Calculated properties

## a-InGaZnO4 (cooling rate 270 K/ps), O atom (bonded to 1 In and 2 Ga; to 1 In, 1 Ga and 1 Zn without the defect; 2.35 Å from the defect) at an O vacancy holding two H (charge +2; as one H on metal and a hydroxyl; the missing O was bonded to 2 In and 2 Zn; nearest metals Zn at 1.7 Å, Zn at 1.9 Å, In at 2.9 Å, In at 3.4 Å and Ga at 3.5 Å)
LAK on r²SCAN geometries results
remark: such values missed their lab check; a learned potential made the glass; includes a lasting rearrangement of the glass
¹⁷O quadrupolar coupling constant C_Q: 5.22 MHz